Task: estimate the PBEsol result for neutral germanium on the silicon site (next to 1 Ge and 3 Sn) in ordered Si0.5Ge0.375Sn0.125 [P3m1] (periodic cell with 32 atoms).
Answer: density of states within about 0.4 eV of the Fermi level 0.087 states/eV per atom

Q: What does PET-OMat-S (machine-learned potential) give for a neutral silicon vacancy in La2Al3Si [P-6m2] (24-site supercell, all Δμ = 0 relative to the elemental phases)?
A: The formation energy is 2.20 eV.